Calculated properties

Calculations on an O atom (of a hydroxyl; neighbours Ga at 1.84 Å (which has 4 O), Ga at 1.99 Å (3 O); H at 1.017 Å; 1.02 Å from the defect) at interstitial H (charge -1; as a hydroxyl; nearest metals Ga at 2.4 Å, Ga at 2.4 Å, Zn at 2.5 Å, In at 3.1 Å and In at 3.2 Å) in a-InGaZnO4 (cooling rate 3 K/ps) with LAK ΔSCF on r2SCAN geometries (remark: a learned potential made the glass; metals trap two of the electrons, and in HSE06 such forms are almost never as stable as charge +1; includes a lasting rearrangement of the glass; without the cell's charged background, about 0.2 eV higher per unit of positive charge) yield a core-level O 1s binding-energy shift (relative to its element's mean in the defect-free film) of 1.04 eV. Calculations on an O atom (bonded to 3 Hf at 2.04 to 2.14 Å; 6.0 Å into the monoclinic HfO2 from the interface) in a stack of monoclinic HfO2(001) on amorphous SiO2 with PBEsol ΔSCF on HSE06 geometries (remark: atoms' shifts narrowly missed their lab check; one small model of the interface) yield a core-level O 1s binding-energy shift (relative to the mean line inside the monoclinic HfO2) of -0.20 eV, an initial-state part of the O 1s shift (relative to the mean line inside the monoclinic HfO2) of -0.20 eV and a final-state (screening) part of the O 1s shift (relative to the mean line inside the monoclinic HfO2) of 0.00 eV. With PBEsol ΔSCF on HSE06 geometries, we obtain for an O atom (bonded to 3 Al at 1.79 to 1.82 Å; 4.6 Å into the amorphous Al2O3 from the interface) in a stack of In2O3(001) (bixbyite, Ia-3) with an amorphous Al2O3 overlayer (remark: atoms' shifts narrowly missed their lab check; one small model of the interface; includes this model's interface dipole) a core-level O 1s binding-energy shift (relative to the mean line inside the bixbyite In2O3) of 0.70 eV, an initial-state part of the O 1s shift (relative to the mean line inside the bixbyite In2O3) of -0.80 eV and a final-state (screening) part of the O 1s shift (relative to the mean line inside the bixbyite In2O3) of 1.50 eV. With HSE06 ΔSCF, we obtain for an O atom (bonded to 2 Si at 1.65 to 1.66 Å with an angle of 139°; 2.6 Å from the defect's centre; 2.9 Å into the amorphous SiO2 from the Si/SiO2 interface at the channel's upper face) at an O vacancy (charge 0; 2.2 Å into the amorphous SiO2 from the Si/SiO2 interface at the channel's upper face) in a stack of Hf0.5Zr0.5O2/SiO2/(001) Si heterostructure (remark: atoms' shifts narrowly missed their lab check; one small model of the interface) a core-level O 1s binding-energy shift (relative to the same atom without the defect) of -0.38 eV. Calculations on an O atom (bonded to 3 Hf at 2.04 to 2.12 Å; 2.8 Å from the defect's centre; 4.5 Å into the monoclinic HfO2(010) from the electrode's outer plane) at Cl on O's site (2.1 Å into the monoclinic HfO2(010) from the electrode's outer plane) in a stack of W(110)/monoclinic HfO2(010)/W(110) with an excess of 5.6 O atoms nm⁻² with LAK ΔSCF on r2SCAN geometries (remark: atoms' shifts narrowly missed their lab check; one small model of the interface; includes a wider rearrangement of the stack; atoms move off their sites) yield a core-level O 1s binding-energy shift (relative to the same atom without the defect) of -0.72 eV. With HSE06 ΔSCF on r2SCAN+rVV10 geometries, we obtain for an O atom (in Cl3GeH2HfO3; bonded to Ge and Hf) of the adsorbed product of the step Ge-O-H* + HfCl4 → Ge-O-HfCl3* + HCl (earlier: GeCl4 binds at O-H and loses Cl as HCl, then H2O replaces the grafted group's Cl with OH, releasing HCl (three times)) on α-cristobalite SiO2(101) with 4.9 single silanols per nm² (coverage 0.61 per nm²) (remark: not checked against measurements; the product may have lower forms) a core-level O 1s binding-energy shift (relative to O bonded to 2 H in gaseous H2O) of -2.92 eV. Calculations on Cd on Zr's site in monoclinic ZrO2 (P21/c) (charge 0, atom: O with 1 O at 1.48 Å and 3 Zr at 2.23 to 2.29 Å, 4.5 Å from the defect) with HSE06 ΔSCF on r2SCAN geometries (remark: such values missed their lab check) yield a core-level O 1s binding-energy shift (relative to the same site in the perfect crystal) of 3.19 eV and a core-level O 1s binding-energy shift (relative to the mean over O's sites in the perfect crystal) of 2.94 eV. Calculations on an O atom (neighbours Ga at 1.84 Å (which has 4 O), Zn at 1.84 Å (3 O), Zn at 1.90 Å (4 O); 3.41 Å from the defect) at an O vacancy holding one H (charge +1; as H on metal; the missing O was bonded to 4 Zn; nearest metals Zn at 1.7 Å, Zn at 2.1 Å, Zn at 2.8 Å, Zn at 3.2 Å and Zn at 3.6 Å) in amorphous Ga-Zn oxide (Ga:Zn = 1:5) with r2SCAN ΔSCF (remark: not checked against measurements; a learned potential made the glass; includes a lasting rearrangement of the glass; without the cell's charged background, about 0.2 eV higher per unit of positive charge) yield a core-level O 1s binding-energy shift (relative to its element's mean in the defect-free film) of 0.67 eV. Calculations on an O atom (neighbours Ga at 1.80 Å (which has 4 O), Zn at 1.93 Å (4 O), Zn at 1.99 Å (4 O); 3.05 Å from the defect) at interstitial H (charge -1; as H on metal; nearest metals Ga at 1.6 Å, Zn at 2.0 Å, Zn at 2.1 Å, Zn at 3.2 Å and Zn at 3.3 Å) in In-Ga-Zn oxide (amorphous, 1:3:6 metal atomic ratio) with HSE06 ΔSCF on r2SCAN geometries (remark: not checked against measurements; a learned potential made the glass; usually not the lowest form at this charge; without the cell's charged background, about 0.2 eV higher per unit of positive charge) yield a core-level O 1s binding-energy shift (relative to its element's mean in the defect-free film) of -0.50 eV. With HSE06 ΔSCF on r2SCAN+rVV10 geometries, we obtain for an O atom (in a molecule with no bond to the surface; bonded to H and C; donating an H bond to N) of intact adsorbed acetic acid on Si3N4(0001) (β phase, NH2: 6.0 nm⁻², NH: 6.0 nm⁻²) (coverage = 0.67/nm2) (remark: not checked against measurements) a core-level O 1s binding-energy shift (relative to O bonded to H and C in gaseous AcOH) of -3.40 eV. With r2SCAN ΔSCF, we obtain for an O atom (of a hydroxyl; neighbours In at 2.23 Å (which has 6 O), In at 2.32 Å (6 O), In at 2.33 Å (6 O); H at 0.970 Å; 0.97 Å from the defect) at interstitial H (charge +1; as a hydroxyl; nearest metals In at 2.5 Å, In at 2.6 Å, In at 2.7 Å, In at 2.8 Å and In at 3.0 Å) in amorphous In2O3 (remark: a learned potential made the glass; without the cell's charged background, about 0.2 eV higher per unit of positive charge) a core-level O 1s binding-energy shift (relative to its element's mean in the defect-free film) of 1.89 eV. Calculations on an O atom (bonded to O, and to Si and Co of the surface; one of 2 alike) of intact adsorbed O3 on bare CoSi2(111), ending in a Si-Co-Si trilayer (coverage 0.91 per nm²) with r2SCAN ΔSCF on r2SCAN+rVV10 geometries (remark: not checked against measurements; at best metastable, as a reacted form is lower) yield a core-level O 1s binding-energy shift (relative to O bonded to O in gaseous O3, after adding the adsorbate-free surface's work function) of -4.63 eV, an initial-state part of the O 1s shift (relative to O bonded to O in gaseous O3, after adding the adsorbate-free surface's work function) of -0.01 eV and a final-state (screening) part of the O 1s shift (relative to O bonded to O in gaseous O3, after adding the adsorbate-free surface's work function) of -4.62 eV. Calculations on an O atom (neighbours Ga at 1.88 Å (which has 5 O), In at 2.04 Å (5 O), In at 2.18 Å (4 O); 3.87 Å from the defect) at an O vacancy holding one H (charge -1; as H on metal; the missing O was bonded to 1 In, 1 Ga and 2 Zn; nearest metals In at 1.7 Å, In at 2.1 Å, Zn at 2.2 Å, Ga at 2.7 Å and Zn at 3.2 Å) in In-Ga-Zn oxide (amorphous, 1:1:2 metal atomic ratio) with LAK ΔSCF on r2SCAN geometries (remark: not checked against measurements; a learned potential made the glass; metals trap two of the electrons, and in HSE06 such forms are almost never as stable as charge +1; includes a lasting rearrangement of the glass; without the cell's charged background, about 0.2 eV higher per unit of positive charge) yield a core-level O 1s binding-energy shift (relative to its element's mean in the defect-free film) of -0.45 eV. Calculations on an O atom (bonded to 2 Si at 1.63 to 1.64 Å with an angle of 138°; 2.7 Å from the defect's centre; 3.7 Å into the amorphous SiO2 from the interface) at interstitial C (charge 0; 4.7 Å into the amorphous SiO2 from the interface) in a stack of 4H-SiC(11-20)/SiO2 interface structure with PBEsol ΔSCF on HSE06 geometries (remark: atoms' shifts narrowly missed their lab check; one small model of the interface) yield a core-level O 1s binding-energy shift (relative to the mean line inside the amorphous SiO2 without the defect) of -0.06 eV, an initial-state part of the O 1s shift (relative to the mean line inside the amorphous SiO2 without the defect) of 0.26 eV and a final-state (screening) part of the O 1s shift (relative to the mean line inside the amorphous SiO2 without the defect) of -0.32 eV. Calculations on an O atom (bonded to H and C, and to Ti of the surface) of intact adsorbed MeOH on bare C54-phase TiSi2(001) (coverage = 0.64/nm2) with PBEsol ΔSCF on r2SCAN+rVV10 geometries (remark: not checked against measurements; the thin slab distorts; the surface is metastable, as it has a lower form) yield a core-level O 1s binding-energy shift (relative to O bonded to H and C in gaseous MeOH, after adding the adsorbate-free surface's work function) of -1.08 eV. Calculations on an O atom (bonded to C; one of 4 alike) of intact adsorbed Cr(CO)6 on bare (100)-oriented silicon surface with asymmetric dimers in a primitive (2×2) pattern (coverage = 0.85/nm2) with PBEsol ΔSCF on r2SCAN+rVV10 geometries (remark: not checked against measurements; less sure, as electrons probably drifted into a level that the hole pulls down) yield a core-level O 1s binding-energy shift (relative to O bonded to C in gaseous Cr(CO)6) of -1.38 eV. Calculations on an O atom (bonded to 1 Si at 1.59 Å and 1 Al at 1.71 Å with an angle of 119°; 2.7 Å from the defect's centre; 0.4 Å into the amorphous SiO2 from the interface) at an O vacancy (charge +2; 1.2 Å into the amorphous Al2O3 from the interface) in a stack of bilayer of a-Al2O3 on top of a-SiO2 with PBEsol ΔSCF on HSE06 geometries (remark: atoms' shifts narrowly missed their lab check; one small model of the interface; includes a wider rearrangement of the stack) yield a core-level O 1s binding-energy shift (relative to the same atom without the defect) of 0.36 eV, an initial-state part of the O 1s shift (relative to the same atom without the defect) of 0.17 eV and a final-state (screening) part of the O 1s shift (relative to the same atom without the defect) of 0.19 eV. With HSE06 ΔSCF on r2SCAN geometries, we obtain for an O atom (neighbours Ga at 1.82 Å (which has 4 O), Zn at 1.92 Å (4 O), In at 2.15 Å (4 O); 2.68 Å from the defect) at an O vacancy (charge +2; the missing O was bonded to 2 Ga and 1 Zn; nearest metals Zn at 2.6 Å, Ga at 3.0 Å, Zn at 3.1 Å, Ga at 3.1 Å and In at 3.1 Å) in In-Ga-Zn oxide (amorphous, 1:1:4 metal atomic ratio) (remark: not checked against measurements; a learned potential made the glass; includes a lasting rearrangement of the glass; without the cell's charged background, about 0.2 eV higher per unit of positive charge) a core-level O 1s binding-energy shift (relative to its element's mean in the defect-free film) of 0.24 eV. Calculations on an O atom (in CO; bonded to C) of the adsorbed product of the step Mo(CO)6 → Mo(CO)5* + CO* on pristine Cu(111) (coverage = 1.14/nm2) with PBEsol ΔSCF on r2SCAN+rVV10 geometries (remark: not checked against measurements; the product may have lower forms) yield a core-level O 1s binding-energy shift (relative to O bonded to C in gaseous hexacarbonylmolybdenum, after adding the adsorbate-free surface's work function) of -3.45 eV. Calculations on an O atom (bonded to 2 Al at 1.69 to 1.71 Å with an angle of 98°; 2.9 Å from the defect's centre; 5.1 Å into the amorphous Al2O3 from the interface at the Ga face (0001) of GaN) at an O vacancy (charge +2; 4.8 Å into the amorphous Al2O3 from the interface at the Ga face (0001) of GaN) in a stack of Al2O3/GaN(0001) with r2SCAN ΔSCF on HSE06 geometries (remark: atoms' shifts narrowly missed their lab check; one small model of the interface; the glass has partly ordered; includes a wider rearrangement of the stack) yield a core-level O 1s binding-energy shift (relative to the same atom without the defect) of -0.45 eV. Calculations on an O atom (bonded to 2 Si at 1.64 Å with an angle of 149°; 2.5 Å from the defect's centre; 2.9 Å into the amorphous SiO2 from the interface) at an O vacancy (charge 0; 0.9 Å into the amorphous SiO2 from the interface) in a stack of SiO2/Si0.75Ge0.25(110) strained to Si with r2SCAN ΔSCF on HSE06 geometries (remark: atoms' shifts narrowly missed their lab check; one small model of the interface) yield a core-level O 1s binding-energy shift (relative to the same atom without the defect) of -0.26 eV. With r2SCAN ΔSCF on r2SCAN+rVV10 geometries, we obtain for an O atom (in ClMoO2; bonded to Mo, and to Ga of the surface) of the adsorbed product of the step MoO2Cl2 → MoO2Cl* + Cl* on pristine (010) facet of β-phase Ga2O3 (coverage = 0.73/nm2) (remark: not checked against measurements; the surface is metastable, as it has a lower form; the product may have lower forms) a core-level O 1s binding-energy shift (relative to O bonded to Mo in gaseous MoO2Cl2) of -1.45 eV, an initial-state part of the O 1s shift (relative to O bonded to Mo in gaseous MoO2Cl2) of -0.08 eV and a final-state (screening) part of the O 1s shift (relative to O bonded to Mo in gaseous MoO2Cl2) of -1.37 eV. With HSE06 ΔSCF on r2SCAN geometries, we obtain for an O atom (neighbours Ga at 1.83 Å (which has 4 O), Ga at 1.87 Å (4 O), In at 2.27 Å (6 O); 2.13 Å from the defect) at an O vacancy (charge +2; the missing O was bonded to 1 In and 2 Ga; nearest metals Ga at 2.0 Å, Ga at 2.1 Å, In at 2.2 Å, Ga at 3.2 Å and In at 3.2 Å) in amorphous indium gallium oxide with an atomic In:Ga ratio of 3:1 (remark: not checked against measurements; a learned potential made the glass; without the cell's charged background, about 0.2 eV higher per unit of positive charge) a core-level O 1s binding-energy shift (relative to its element's mean in the defect-free film) of 0.95 eV. Calculations on an O atom (in C5H7O2; bonded to C, and to Hf of the surface) of reacted acetylacetone (enol) (split into C5H7O2 (on Hf) and H (on O)) on hydroxyl-covered monoclinic HfO2(001) with a bridging OH density of 7.6 × 10¹⁴ cm⁻² (coverage = 0.95/nm2) with HSE06 ΔSCF on r2SCAN+rVV10 geometries (remark: not checked against measurements; other products may be lower) yield a core-level O 1s binding-energy shift (relative to O bonded to C in gaseous Hacac) of -0.83 eV. Calculations on an O atom (neighbours Zn at 2.06 Å (which has 4 O), Zn at 2.07 Å (5 O), In at 2.07 Å (5 O), In at 2.19 Å (5 O); 2.52 Å from the defect) at an O vacancy (charge +2; the missing O was bonded to 3 In and 1 Zn; nearest metals Zn at 2.1 Å, In at 2.4 Å, In at 2.6 Å, In at 2.7 Å and Zn at 2.8 Å) in amorphous indium zinc oxide with an atomic In:Zn ratio of 1:1 with LAK ΔSCF on r2SCAN geometries (remark: not checked against measurements; a learned potential made the glass; without the cell's charged background, about 0.2 eV higher per unit of positive charge) yield a core-level O 1s binding-energy shift (relative to its element's mean in the defect-free film) of 0.34 eV. With r2SCAN ΔSCF, we obtain for an O atom (neighbours Ga at 1.78 Å (which has 4 O), Ga at 1.85 Å (4 O), In at 2.16 Å (6 O); 2.92 Å from the defect) at an O vacancy (charge +2; the missing O was bonded to 1 In and 2 Ga; nearest metals Ga at 2.6 Å, In at 2.7 Å, Ga at 2.8 Å, Zn at 3.3 Å and Ga at 3.3 Å) in amorphous In-Ga-Zn oxide (In:Ga:Zn = 2:1:2) (remark: not checked against measurements; a learned potential made the glass; without the cell's charged background, about 0.2 eV higher per unit of positive charge) a core-level O 1s binding-energy shift (relative to its element's mean in the defect-free film) of 0.39 eV. With HSE06 ΔSCF, we obtain for an O atom (bonded to 2 Si at 1.62 to 1.64 Å with an angle of 117°; 2.5 Å into the amorphous SiO2 from the Si/SiO2 interface at the channel's lower face) in a stack of Al2O3/SiO2/(001) Si heterostructure (remark: atoms' shifts narrowly missed their lab check; one small model of the interface) a core-level O 1s binding-energy shift (relative to the mean line inside the amorphous SiO2 on the channel's upper face) of 0.11 eV. Calculations on an O atom (bonded to 1 H at 0.96 Å and 1 Si at 1.60 Å with an angle of 127°; 3.5 Å into the amorphous SiO2 from the interface) in a stack of SiO2-covered Si(110) (model #2) with r2SCAN ΔSCF on HSE06 geometries (remark: atoms' shifts narrowly missed their lab check; one small model of the interface) yield a core-level O 1s binding-energy shift (relative to the mean line inside the amorphous SiO2) of 0.18 eV. With LAK ΔSCF on r2SCAN geometries, we obtain for an O atom (of a hydroxyl; neighbours Ga at 1.93 Å (which has 5 O), In at 2.12 Å (5 O); H at 0.993 Å; 0.99 Å from the defect) at interstitial H (charge +1; as a hydroxyl; nearest metals Ga at 2.4 Å, In at 2.6 Å, In at 2.6 Å, In at 2.9 Å and In at 3.2 Å) in amorphous indium gallium oxide with an atomic In:Ga ratio of 1:1 (remark: a learned potential made the glass; without the cell's charged background, about 0.2 eV higher per unit of positive charge) a core-level O 1s binding-energy shift (relative to its element's mean in the defect-free film) of 1.83 eV. With LAK ΔSCF on r2SCAN geometries, we obtain for an O atom (neighbours Zn at 2.00 Å (which has 5 O), In at 2.10 Å (5 O), In at 2.23 Å (5 O), In at 2.26 Å (6 O); 2.58 Å from the defect) at an O vacancy holding two H (charge 0; as two H on metals; the missing O was bonded to 3 In; nearest metals In at 2.0 Å, In at 2.2 Å, In at 2.3 Å, Ga at 3.0 Å and Zn at 3.1 Å) in In-Ga-Zn oxide (amorphous, 4:2:3 metal atomic ratio) (remark: not checked against measurements; a learned potential made the glass) a core-level O 1s binding-energy shift (relative to its element's mean in the defect-free film) of -0.63 eV. Calculations on an O atom (bonded to 2 Si at 1.60 to 1.73 Å with an angle of 159°; 3.3 Å from the defect's centre; at the Si/SiO2 interface at the channel's upper face) at interstitial H (charge -1; 0.4 Å into the Si from the Si/SiO2 interface at the channel's upper face) in a stack of HfO2/SiO2/(001) Si heterostructure with HSE06 ΔSCF (remark: atoms' shifts narrowly missed their lab check; one small model of the interface) yield a core-level O 1s binding-energy shift (relative to the mean line inside the amorphous SiO2 on the channel's upper face without the defect) of -2.33 eV. With PBEsol ΔSCF on r2SCAN+rVV10 geometries, we obtain for an O atom (bonded to C, and to Ti of the surface; accepting an H bond from O) of intact adsorbed hexafluoroacetylacetone (enol) on bare TiN(100) (coverage 0.86 per nm²) (remark: not checked against measurements; at best metastable, as a reacted form is lower) a core-level O 1s binding-energy shift (relative to O bonded to C in gaseous Hhfac, after adding the adsorbate-free surface's work function) of -4.49 eV.